Computed values

Task: estimate the PBEsol result for Pb_{Sn} in Na2CoSnO4 (#10) (1 of 4 replaced).
Answer: net spin magnetic moment per cell 12.06 μ_B and maximum site-projected spin moment 2.557 μ_B

Task: estimate the BEEF-vdW result for Fe_{Ni} in W6PtNi (#123) (1 of 4 replaced) (remark: doubtful).
Answer: net spin magnetic moment per cell 2.136 μ_B

Task: estimate the LDA result for Sb_{Mg} in wurtzite-derived Mg2PN3 (dopant: Sb, 25%) (remark: doubtful).
Answer: net spin magnetic moment per cell 0.000 μ_B and maximum site-projected spin moment 0.000 μ_B

Task: estimate the rVV10 result for neutral V_{In} (site 2 of 4) in In4Ga4SSe7 (#8) (48-site supercell) (remark: doubtful: it relaxed to a cell whose proportions differ from the given one's by over 8%).
Answer: net spin magnetic moment per cell 0.121 μ_B and maximum site-projected spin moment 0.034 μ_B

Q: What does r²SCAN give for Ca_{Ba} in Ba2LaRuO6 (#148) (1 of 6 replaced) (remark: not the ground state)?
A: The net spin magnetic moment per cell is 9 μ_B and the maximum site-projected spin moment is 1.812 μ_B.

Q: What does PBEsol+SOC give for Mn_{Si} in tribarium silicate (#140) (1 of 4 replaced)?
A: The net spin magnetic moment per cell is 3.001 μ_B, the maximum site-projected spin moment is 2.408 μ_B and the maximum magnitude of the site-projected orbital moment is 0.006 μ_B.

Q: What does r2SCAN+rVV10 give for Ge substituting for As in CoAsO4 (Imma) (1 in 4)?
A: The net spin magnetic moment per cell is 1 μ_B and the maximum site-projected spin moment is 0.176 μ_B.

Task: estimate the PBEsol result for a neutral Bi vacancy in BiGaO3 (P-1) (30-atom cell) (remark: doubtful: it relaxed to a cell whose proportions differ from the given one's by over 8%).
Answer: net spin magnetic moment per cell 3 μ_B and maximum site-projected spin moment 0.610 μ_B

Q: What does r²SCAN give for Eu_{Sr} (14-fold site) in Sr5Bi3 (#193) (1 of 20 replaced) (remark: doubtful)?
A: The net spin magnetic moment per cell is 3.307 μ_B.

Q: What does PBEsol give for Si substituting for N in Sr3NBi (Pm-3m) (1 in 7) (remark: doubtful)?
A: The net spin magnetic moment per cell is 0.185 μ_B and the maximum site-projected spin moment is 0.063 μ_B.

Q: What does r²SCAN give for neutral V_{Rb} (10-fold site) in Rb5CoTeO2 (#123) (36-site supercell)?
A: The net spin magnetic moment per cell is 9 μ_B and the maximum site-projected spin moment is 1.917 μ_B.

Q: What does r2SCAN+D3(BJ) give for Al_{Sn} in Hf2SnS3Se3 (#156) (1 of 4 replaced) (remark: doubtful: the moment doesn't fit the electron count, so bands are partly filled on this k-mesh)?
A: The net spin magnetic moment per cell is 0.689 μ_B and the maximum site-projected spin moment is 0.036 μ_B.